At the r2SCAN-D4/SMD//B3LYP-D4 level, Ge-O bond breaking by H2O in the water-solvated GeCl3-OGeH3 cluster model of GeO2 (3 additional explicit water molecules, pure water, associative mechanism) (remark: this method missed its lab check; the change with temperature is unreliable; the vibrations don't confirm a saddle) shows a log10 of the Eyring rate per bond in s⁻¹ (80 °C, in pure water) of 6.0 and a log10 of the Eyring rate per bond in s⁻¹ (160 °C, in pure water) of 5.6.
At the PBE0-D3(BJ)/SMD//B3LYP-D4 level, Si-H bond oxidation by HO2⁻ in water (Si cluster model Si(SiH3)F2-H) (3 additional explicit water molecules, 1 M etchant, stepwise oxidation) (remark: this method missed its lab check; the change with temperature is unreliable) shows a log10 of the Eyring rate per bond in s⁻¹ (80 °C, 1 mol/L of etchant) of 5.3.
At the ωB97M-V/C-PCM//B3LYP-D4 level, the oxidative attack of HOCl on the Si–Ge bond of the Si(GeH3)(OH)2–GeH3 cluster model of SiGe in water (3 additional explicit water molecules, 1 M etchant, stepwise oxidation) (remark: this method missed its lab check; the change with temperature is unreliable; ωB97M-V's barriers for Ge and SiGe are far above those from measured etch rates) shows a log10 of the Eyring rate per bond in s⁻¹ (80 °C, 1 mol/L of etchant) of -2.9.
According to PBE0-D3(BJ)/SMD//B3LYP-D4, aqueous Si-O scission with F⁻ as the etching species (Si(OH)3-OSiH3 cluster for SiO2) (4 extra explicit H2O, [etchant] = 1 M, associative pathway) (remark: this method missed its lab check; the change with temperature is unreliable) has a log10 of the Eyring rate per bond in s⁻¹ (80 °C, 1 mol/L of etchant) of 2.7.
At the LC-ωPBE-D3(BJ)/SMD//B3LYP-D4 level, H3PO4-induced splitting of Ga(OH)2(H2O)-AsH2 (GaAs model cluster) at its Ga–As bond under aqueous conditions (1 further explicit water, etchant at 1 mol/L, a path on which the metal first binds the new group) (remark: this method missed its lab check; the change with temperature is unreliable; the metal has fewer neighbors than in many solids, so may react far more easily than its film; the metal may hold too few waters; ωB97M-V's barriers on metals are below measured ones) shows a log10 of the Eyring rate per bond in s⁻¹ (80 °C, 1 mol/L of etchant) of 5.7 and a log10 of the Eyring rate per bond in s⁻¹ (160 °C, 1 mol/L of etchant) of 7.2.
According to LC-ωPBE-D3(BJ)/SMD//B3LYP-D4, the aqueous cleavage of the Si-F bond of Si(OSiH3)2(OH)-F (a cluster model of fluorinated SiO2) by acid hydrolysis with H3O⁺ (3 extra explicit H2O, [etchant] = 1 M, associative pathway) (remark: this method missed its lab check; the change with temperature is unreliable; probably too high, as the hydronium must stay beside the bond) has a log10 of the Eyring rate per bond in s⁻¹ (80 °C, 1 mol/L of etchant) of -2.3 and a log10 of the Eyring rate per bond in s⁻¹ (160 °C, 1 mol/L of etchant) of -1.2.
According to r2SCAN-D4/SMD//B3LYP-D4, aqueous Si–O scission in a Si(OH)3-OSi(OH)3 cluster used to model SiO2 (H2O as the attacking species, H2PO4⁻ as the assisting anion) (3 extra explicit H2O, [etchant] = 1 M, associative pathway) (remark: this method missed its lab check; the change with temperature is unreliable) has a log10 of the Eyring rate per bond in s⁻¹ (80 °C, 1 mol/L of etchant) of 2.6 and a log10 of the Eyring rate per bond in s⁻¹ (160 °C, 1 mol/L of etchant) of 4.3.
According to LC-ωPBE-D3(BJ)/SMD//B3LYP-D4, the Si(OH)3-N(SiH3)2 + 2 HF reaction in water (Si–N cleavage, silicon nitride cluster model) (associative route in 1 M pre-associated etchant with 3 extra explicit solvent waters) (remark: this method missed its lab check; the change with temperature is unreliable; ωB97M-V's Si-N barriers are far below those from measured etch rates) has a log10 of the Eyring rate per bond in s⁻¹ (80 °C, 1 mol/L of preassociated etchant) of 1.6.
According to LC-ωPBE-D3(BJ)/SMD//B3LYP-D4, the aqueous cleavage of the Si-C bond of Si(OH)3-CH=CH2 (a cluster model of a low-k film, as made or after a plasma) by HF (3 extra explicit H2O, [etchant] = 1 M, associative pathway) (remark: this method missed its lab check; the change with temperature is unreliable) has a log10 of the Eyring rate per bond in s⁻¹ (80 °C, 1 mol/L of etchant) of -9.6.
At the LC-ωPBE-D3(BJ)/SMD//B3LYP-D4 level, the aqueous cleavage of the Si-N bond of Si(NH2)3-NHCH3 (a cluster model of SiCN) by water (helped by H3PO4) (3 further explicit waters, etchant at 1 mol/L, associative path) (remark: this method missed its lab check; the change with temperature is unreliable; probably overstates the barrier, as another protonated group would leave first; another path, with a much lower barrier, may be taken instead; ωB97M-V's Si-N barriers are far below those from measured etch rates) shows a log10 of the Eyring rate per bond in s⁻¹ (80 °C, 1 mol/L of etchant) of 5.8 and a log10 of the Eyring rate per bond in s⁻¹ (160 °C, 1 mol/L of etchant) of 7.3.
According to r2SCAN-D4/SMD//B3LYP-D4, the aqueous cleavage of the Si-N bond of SiF3-NHSiH3 (a cluster model of silicon nitride) by two HF (3 further explicit waters, etchant at 1 mol/L, its parts already together, associative path) (remark: this method missed its lab check; the change with temperature is unreliable; rough, as its top isn't a saddle; ωB97M-V's Si-N barriers are far below those from measured etch rates) has a log10 of the Eyring rate per bond in s⁻¹ (80 °C, 1 mol/L of preassociated etchant) of 6.9.
According to r2SCAN-D4/SMD//B3LYP-D4, the oxidation of the Si–Ge bond in the SiGe cluster model SiH2(OH)-GeH3 by HO2⁻ in water (3 additional explicit water molecules, 1 M etchant, stepwise oxidation) (remark: this method missed its lab check; the change with temperature is unreliable; ωB97M-V's barriers for Ge and SiGe are far above those from measured etch rates) has a log10 of the Eyring rate per bond in s⁻¹ (80 °C, 1 mol/L of etchant) of 7.2.
According to LC-ωPBE-D3(BJ)/SMD//B3LYP-D4, the aluminum silicate model compound Si(OH)3-OAl(OH)2(H2O) undergoing Si–O cleavage by HF2⁻ in aqueous medium (3 extra explicit H2O, [etchant] = 1 M, associative pathway) (remark: this method missed its lab check; the change with temperature is unreliable; the metal has fewer neighbors than in many solids, so may react far more easily than its film; the metal may hold too few waters; forms with a further bridge, which can be much lower, were left out) has a log10 of the Eyring rate per bond in s⁻¹ (80 °C, 1 mol/L of etchant) of 4.9.
According to LC-ωPBE-D3(BJ)/SMD//B3LYP-D4, the HF2⁻-induced splitting of the Y–O bond in a water-solvated yttrium silicate cluster (Y(OH)2(H2O)-OSi(OH)3) (pathway with the entering group first bound to the metal, at 1 M etchant with 3 more explicit waters) (remark: this method missed its lab check; the change with temperature is unreliable; the metal has fewer neighbors than in many solids, so may react far more easily than its film; the metal may hold too few waters; ωB97M-V's barriers on metals are below measured ones; forms with a further bridge, which can be much lower, were left out) has a log10 of the Eyring rate per bond in s⁻¹ (80 °C, 1 mol/L of etchant) of 6.6.
According to PBE0-D3(BJ)/SMD//B3LYP-D4, the aqueous cleavage of the Sn-O bond of Sn(OH)3-OZn(OH)(H2O)2 (a cluster model of an oxide of In, Ga, Zn or Sn, such as IGZO or ITO) by HF2⁻ (pathway with the entering group first bound to the metal, at 1 M etchant with 3 more explicit waters) (remark: this method missed its lab check; the change with temperature is unreliable; the metal has fewer neighbors than in many solids, so may react far more easily than its film; the metal may hold too few waters; ωB97M-V's barriers on metals are below measured ones; forms with a further bridge, which can be much lower, were left out) has a log10 of the Eyring rate per bond in s⁻¹ (80 °C, 1 mol/L of etchant) of 3.9.
At the LC-ωPBE-D3(BJ)/SMD//B3LYP-D4 level, acid hydrolysis of the Ga–As bond in the GaAs cluster model Ga(OH)2(H2O)-AsH2 by aqueous H3O⁺ (3 additional explicit water molecules, 1 M etchant, hydrolysis) (remark: this method missed its lab check; the change with temperature is unreliable; the metal has fewer neighbors than in many solids, so may react far more easily than its film; the metal may hold too few waters; ωB97M-V's barriers on metals are below measured ones) shows a log10 of the Eyring rate per bond in s⁻¹ (80 °C, 1 mol/L of etchant) of 3.8 and a log10 of the Eyring rate per bond in s⁻¹ (160 °C, 1 mol/L of etchant) of 3.4.